r²SCAN+rVV10 gives LaHI2 (P63/mmc) a volumetric mass density of 5.46 g/cm³, an energy relative to the most stable decomposition products of -70 meV atom⁻¹ and an E_coh of 3.88 eV/atom.
r²SCAN+U gives MnFeCl4 (P21212, orthorhombic) a volumetric mass density of 3.18 g/cm³ and an energy relative to the most stable decomposition products of 21 meV atom⁻¹.